First-principles data

At the transition-state theory on ωB97M-V//PBE0-D3(BJ) level, the gas-phase reaction CoCp(CO)2 + H2O → Co(OH)(CO)2 + CpH (remark: not checked against measurements; the products need a change of spin; the barrier from the reactants' complex may be much higher) shows a log10 of the pseudo-first-order rate coefficient (s⁻¹) at 200 °C under 100 Pa of the co-reactant of -15.9, a log10 of the pseudo-first-order rate coefficient (s⁻¹) at 300 °C under 100 Pa of the co-reactant of -12.7 and a log10 of the pseudo-first-order rate coefficient (s⁻¹) at 400 °C under 100 Pa of the co-reactant of -10.4.

According to transition-state theory on ωB97M-V//PBE0-D3(BJ), the gas-phase reaction CrCp2 + NH3 → CrCp(NH2) + CpH (remark: not checked against measurements; unsure, as CCSD(T) disagrees; a ground state's spin is unsure; the products need a change of spin; the barrier from the reactants' complex may be much higher) has a log10 of the pseudo-first-order rate coefficient (s⁻¹) at 200 °C under 100 Pa of the co-reactant of -18.0, a log10 of the pseudo-first-order rate coefficient (s⁻¹) at 300 °C under 100 Pa of the co-reactant of -14.4 and a log10 of the pseudo-first-order rate coefficient (s⁻¹) at 400 °C under 100 Pa of the co-reactant of -11.9.

According to transition-state theory on ωB97M-V//PBE0-D3(BJ), the gas-phase reaction SeBr2 + NH3 → SeBr(NH2) + HBr (remark: not checked against measurements; the barrier from the reactants' complex may be much higher) has a log10 of the pseudo-first-order rate coefficient (s⁻¹) at 200 °C under 100 Pa of the co-reactant of -1.5, a log10 of the pseudo-first-order rate coefficient (s⁻¹) at 300 °C under 100 Pa of the co-reactant of -0.8 and a log10 of the pseudo-first-order rate coefficient (s⁻¹) at 400 °C under 100 Pa of the co-reactant of -0.4.

According to transition-state theory on r2SCAN-D4//PBE0-D3(BJ), the gas-phase reaction RuF3 + SiH4 → RuHF2 + SiH3F (remark: not checked against measurements; the reactants first form a complex; oxidative addition wasn't searched) has a log10 of the pseudo-first-order rate coefficient (s⁻¹) at 300 °C under 100 Pa of the co-reactant of 6.3 and a log10 of the pseudo-first-order rate coefficient (s⁻¹) at 400 °C under 100 Pa of the co-reactant of 5.8.